With PBEsol, we obtain for FeMn$_2$Pd$_2$Pt (#99) (remark: not the ground state) a density ρ of 11.37 g/cc, a mean nearest-neighbour distance of 2.658 Å, an a-axis length of 2.794 Å, a c lattice constant of 10.74 Å and an average nearest-neighbor distance at the 12-coordinate Pd site of 2.709 Å. With r2SCAN, we obtain for UV$_2$ (#227) (uniaxial [001] strain of +4.5%) a density ρ of 11.58 g/cc, a mean nearest-neighbour distance of 2.685 Å, a minimum first-shell coordination distance d$_{min}$ of U of 2.988 Å, a largest U–ligand distance in the first coordination shell of 3.166 Å and an average transverse strain of -1.350 %. With rev-vdW-DF2, we obtain for BrCr$_2$ITe$_2$ (#25) (AFM, alternating (010) planes) a density ρ of 5.601 g/cc and a mean nearest-neighbour distance of 2.647 Å. With PBEsol, we obtain for Cr$_2$O$_5$Pb (#11) (remark: not the ground state) a density ρ of 6.264 g/cc, a mean nearest-neighbour distance of 1.847 Å, an a-axis length of 5.116 Å, a lattice parameter b of 3.823 Å, a c lattice constant of 10.60 Å and a ∠(a, c) of the conventional cell of 90.01 degrees. With PBEsol, we obtain for Al$_2$CoNi (#38) a density ρ of 5.908 g/cc, a mean nearest-neighbour distance of 2.349 Å, an a-axis length of 3.997 Å, a lattice parameter b of 2.661 Å, a c lattice constant of 9.068 Å and an average Al-site bond length (first coordination sphere) of 2.484 Å. Calculations on Pb2SeS3 (Pma2) with HSE06 yield a density ρ of 6.652 g/cc, a mean nearest-neighbour distance of 2.449 Å, an a-axis length of 7.632 Å, a lattice parameter b of 6.217 Å and a c lattice constant of 6.204 Å. With r²SCAN+rVV10, we obtain for HfMoSe4 (P-3m1) a density ρ of 7.210 g/cc, a mean nearest-neighbour distance of 2.605 Å, an a-axis length of 3.573 Å, a c lattice constant of 24.60 Å and an average nearest-neighbor distance at the 6-coordinate Mo site of 2.579 Å. With PBEsol, we obtain for Fe$_8$MnNi$_3$ (#47) a density ρ of 8.431 g/cc, a mean nearest-neighbour distance of 2.429 Å, an a-axis length of 3.918 Å, a lattice parameter b of 3.929 Å, a c lattice constant of 8.671 Å and an average nearest-neighbor distance at the 14-coordinate Ni site of 2.598 Å. Calculations on TlScF6 (R-3) with r2SCAN yield a density ρ of 5.016 g/cc, a mean nearest-neighbour distance of 2.043 Å, an a-axis length of 5.299 Å, a c lattice constant of 14.84 Å and an average nearest-neighbor distance at the 6-coordinate Sc site of 2.025 Å. Calculations on Ag$_2$AlBaMg (#5) with r2SCAN yield a density ρ of 5.347 g/cc, a mean nearest-neighbour distance of 2.856 Å, an a-axis length of 6.536 Å, a lattice parameter b of 19.13 Å, a c lattice constant of 6.839 Å and a ∠(a, c) of the conventional cell of 118.2 degrees. With PBEsol, we obtain for CsLiNaSb (#11) a density ρ of 3.180 g/cc, a mean nearest-neighbour distance of 3.082 Å, an a-axis length of 6.958 Å, a lattice parameter b of 5.719 Å, a c lattice constant of 7.496 Å and a ∠(a, c) of the conventional cell of 94.86 degrees. Calculations on PbTe$_2$Zn (#156) with HSE06 yield a density ρ of 5.965 g/cc, a mean nearest-neighbour distance of 2.816 Å, an a-axis length of 4.410 Å, a c lattice constant of 17.45 Å and an average nearest-neighbor distance at the 4-coordinate Pb site of 3.156 Å. With r2SCAN, we obtain for L12 Pt$_3$Zr a density ρ of 17.23 g/cc, a mean nearest-neighbour distance of 2.846 Å, an a-axis length of 4.024 Å and an average nearest-neighbor distance at the 12-coordinate Zr site of 2.846 Å. In the lab, it shows a = 3.99 Å. Calculations on Ag2GeSiTe4 (Aem2) with r2SCAN yield a density ρ of 5.316 g/cc, a mean nearest-neighbour distance of 2.638 Å, an a-axis length of 8.929 Å, a lattice parameter b of 9.040 Å and a c lattice constant of 12.80 Å. Calculations on BeHg$_3$S$_4$ (#215) (+1.2% biaxial strain parallel to (001)) with HSE06 yield a density ρ of 6.765 g/cc, a mean nearest-neighbour distance of 2.308 Å, a minimum first-shell coordination distance d$_{min}$ of Hg of 2.565 Å, a largest Hg–ligand distance in the first coordination shell of 2.572 Å and a lattice strain Δd/d$_0$ of the (001) planes of -1.551 %. With r2SCAN, we obtain for O$_6$Sr$_2$TaZr (#225) (uniaxial [110] strain of -1%) a density ρ of 6.620 g/cc, a mean nearest-neighbour distance of 2.179 Å, a minimum first-shell coordination distance d$_{min}$ of Ta of 1.996 Å, a largest Ta–ligand distance in the first coordination shell of 2.002 Å and an average transverse strain of 0.330 %.